Computed values

- NaBeAs [#194]: DFT (r2SCAN) crystallographic density Dx 3.17 g/cc, decomposition energy ΔEd (compound minus competing phases) -112 meV per atom, E_coh per atom 3.12 eV atom⁻¹ [experiment: density 3.16 g/cm³ (Ni2In type, directly measured density)]
- BaAs2 [P21/c]: r²SCAN+rVV10 crystallographic density Dx 5.32 g/cc, decomposition energy ΔEd (compound minus competing phases) 1 meV per atom, E_coh per atom 3.77 eV atom⁻¹
- SrZnOSe [P63mc]: DFT (r2SCAN) crystallographic density Dx 4.98 g/cc, decomposition energy ΔEd (compound minus competing phases) 0 meV per atom, E_coh per atom 4.16 eV atom⁻¹
- pyrite-type palladium diarsenide: DFT (r2SCAN) crystallographic density Dx 7.77 g/cc, decomposition energy ΔEd (compound minus competing phases) -97 meV per atom, E_coh per atom 3.63 eV atom⁻¹, DOS(EF) 0.15 per eV per atom [experiment: density 7.9 g/cm³]
- SrAuN [#62]: r²SCAN+rVV10 crystallographic density Dx 9.01 g/cc, decomposition energy ΔEd (compound minus competing phases) 235 meV per atom, E_coh per atom 4.01 eV atom⁻¹
- InPb [#187]: DFT (r2SCAN) crystallographic density Dx 9.21 g/cc, E_coh per atom 2.57 eV atom⁻¹, DOS(EF) 0.49 per eV per atom
- Cs₂PbAs₂ [#72]: r²SCAN+rVV10 crystallographic density Dx 5.07 g/cc, decomposition energy ΔEd (compound minus competing phases) 95 meV per atom, E_coh per atom 2.61 eV atom⁻¹
- TlSbSiO6 [P-31c]: DFT (r2SCAN) crystallographic density Dx 7.33 g/cc, E_coh per atom 4.70 eV atom⁻¹